formula & space group & case & method & remark & result & experiment \\
\hline
HfZrCN & Pm, no. 6 & superlattice with 2/2 periodicity & r2SCAN & - & average distance d$_{avg}$ from Hf to the 6 nearest atoms 2.295 Å; average distance d$_{avg}$ from Zr to the 6 nearest atoms 2.324 Å & - \\
SnGePAs & Cm, no. 8 & - & r2SCAN+SOC & - & electronic density of states near the Fermi level (within about 0.4 eV) 0.239 states/eV per atom & - \\
ordered Sn$_{0.5}$Ge$_{0.5}$Se$_{2}$ & P$\bar{3}$m1, no. 164 & superlattice with 1/1 periodicity & PBE & - & computed band gap E$_{g}$ 0.00 eV & - \\
ordered AlSb$_{0.5}$As$_{0.5}$ & P$\bar{4}$m2, no. 115 & superlattice with 2/2 periodicity & PBE & - & electron effective mass 0.10 m₀ & - \\
Mg$_{6}$O$_{4}$SeS & P$\bar{3}$m1, no. 164 & superlattice with 1/1 periodicity & SevenNet-l3i5 (machine-learned potential) & - & elastic modulus C$_{44}$ 49.83 GPa & - \\
MgCdHg4Se6 & C2 & 1 + 1 superlattice & PBEsol & - & average distance d$_{avg}$ from Cd to the 4 nearest atoms 2.681 Å; average distance d$_{avg}$ from Mg to the 4 nearest atoms 2.645 Å & - \\
ZrSSe & - & two-dimensional (2D) nanosheet & PBE+D3(BJ) & - & E$_{vac}$ − E$_{VBM}$ 5.80 eV & - \\
SbGaSe$_{2}$S & - & two-dimensional (2D) nanosheet, bilayer, parallel stacking, Se over S & LDA & - & adhesion energy between the two layers 0.107 J/m² & - \\
Sb$_{2}$Se$_{2}$Te & - & two-dimensional (2D) nanosheet, 2L, θ = 180°, Se atop Se & PET-MAD-S 1.6+D3(BJ) (machine-learned potential) & - & adhesion energy between the two layers 0.340 J/m² & - \\
Sn2Ge2TeSSe2 & Pm & 3 + 3 superlattice & rev-vdW-DF2 & - & computed band gap E$_{g}$ 0.20 eV & - \\
PdRuNi$_{2}$Ge$_{2}$Si$_{2}$ & Pm, no. 6 & superlattice with 1/1 periodicity & MACE-MPA-0 (machine-learned potential) & - & VRH shear modulus G 66.38 GPa; Young's modulus E in the Hill approximation 173.6 GPa; Γ-point frequency of the computational cell's topmost phonon branch 365.6 cm⁻¹ & - \\
Ta2Zr2Si3Ge & Pm & - & PBEsol & - & crystallographic density D$_{x}$ 8.674 g/cm³; mean nearest-neighbor separation 2.627 Å; cell parameter a 4.754 Å; lattice parameter b 3.673 Å; c 7.688 Å; conventional-cell β 90.12 degrees & - \\
ordered InSb$_{0.5}$As$_{0.5}$ & P3m1, no. 156 & superlattice with 2/2 periodicity & PBE & - & crystallographic density D$_{x}$ 5.359 g/cm³; mean nearest-neighbor separation 2.746 Å; cell parameter a 4.529 Å; c 14.87 Å; average distance d$_{avg}$ from Sb to the 4 nearest atoms 2.835 Å; average distance d$_{avg}$ from As to the 4 nearest atoms 2.726 Å & - \\
HgZnSiS$_{4}$ & I$\bar{4}$, no. 82 & - & PBE+D3(BJ)+U & - & directionally averaged hole effective mass (harmonic mean) 0.742 m₀ & - \\
YNbO4 & I-4m2 & - & r2SCAN & - & computed band gap E$_{g}$ 2.26 eV & YNbO4 (C2/c): optical gap = 4.4 eV (luminescence excitation spectrum) \\
AsBrZn₂ & - & free-standing 2D crystal & HSEsol & - & computed band gap E$_{g}$ 0.88 eV & - \\
HfScN$_{2}$ & P4/mmm, no. 123 & superlattice with 1/1 periodicity & rev-vdW-DF2 & - & average volume per atom 11.4 Å³ per atom & - \\
PtSe2 & - & sheet, two layers, parallel, Se over a deeper Se & PBE+D3(BJ) & - & E$_{vac}$ − E$_{VBM}$ 4.79 eV & - \\
Pt$_{2}$BiSn & P$\bar{6}$m2, no. 187 & - & WC & - & electronic density of states near the Fermi level (within about 0.4 eV) 0.436 states/eV per atom & - \\
TaNbO$_{4}$F$_{2}$ & Pmma, no. 51 & superlattice with 2/2 periodicity & PBEsol & doubtful & directionally averaged hole effective mass (harmonic mean) 1.750 m₀ & - \\
PtAu & P4/mmm, no. 123 & superlattice with 3/3 periodicity & PBE & - & crystallographic density D$_{x}$ 19.44 g/cm³; mean nearest-neighbor separation 2.818 Å; cell parameter a 2.838 Å; c 12.47 Å; average distance d$_{avg}$ from Pt to the 12 nearest atoms 2.834 Å; average distance d$_{avg}$ from Au to the 12 nearest atoms 2.911 Å & - \\
ordered TiSi$_{0.5}$Ge$_{0.5}$ & Pmmm, no. 47 & - & r2SCAN & - & electronic density of states near the Fermi level (within about 0.4 eV) 0.571 states/eV per atom & - \\
germanium carbide & - & two-dimensional (2D) nanosheet, 180°-twisted bilayer with C in the hollow position & HSE06 & - & E$_{vac}$ − E$_{VBM}$ 5.39 eV & - \\
BiSbSTe2 & - & sheet & r2SCAN+D3(BJ) & - & enthalpy of formation -0.14 eV per atom & - \\
CaLaPbSn5 & Pmm2 & 1 + 1 superlattice & PBEsol & - & enthalpy of formation -0.53 eV per atom & - \\
Co2NiPtGe2Si2 & Pmm2 & 1 + 1 superlattice & SCAN & - & computed band gap E$_{g}$ 0.00 eV & - \\
Li$_{2}$SeO$_{3}$ & Cc, no. 9 & - & WC & doubtful: it includes the strain energy of another functional's geometry & enthalpy of formation -1.53 eV per atom & Li2SeO3 (phase not stated): formation enthalpy = -1031.8 kJ/mol, or -1.7823 eV/atom (298 K, solution calorimetry) \\
ordered Sn$_{0.125}$Ge$_{0.125}$Si$_{0.75}$ & P3m1, no. 156 & superlattice with 1/1 periodicity & PBEsol & - & computed band gap E$_{g}$ 0.00 eV & - \\
Ta$_{2}$TiWC$_{2}$N$_{2}$ & P3m1, no. 156 & superlattice with 1/1 periodicity & r2SCAN & - & electronic density of states near the Fermi level (within about 0.4 eV) 0.368 states/eV per atom & - \\
Hf3Zr3O2 & P321 & 1 + 1 superlattice & SevenNet-l3i5 (machine-learned potential) & - & VRH shear modulus G 46.77 GPa; Young's modulus E in the Hill approximation 125.1 GPa; Γ-point frequency of the computational cell's topmost phonon branch 340.1 cm⁻¹; isotropic Poisson ratio (VRH) 0.337; polycrystalline longitudinal sound velocity 4.424 km s⁻¹; polycrystalline shear wave velocity 2.191 km s⁻¹ & - \\
Fe2Ni2Co & P4/m & 1 + 1 superlattice & SevenNet-l3i5 (machine-learned potential) & - & VRH shear modulus G 75.32 GPa; Young's modulus E in the Hill approximation 200.3 GPa; isotropic Poisson ratio (VRH) 0.330; polycrystalline longitudinal sound velocity 5.863 km s⁻¹; polycrystalline shear wave velocity 2.955 km s⁻¹; θ$_{D}$ from the mean sound velocity 442.4 K & - \\
tin(IV) sulfide & - & two-dimensional (2D) nanosheet, 2L, θ = 180°, S aligned over a deeper S atom & LDA & - & E$_{vac}$ − E$_{VBM}$ 6.83 eV & - \\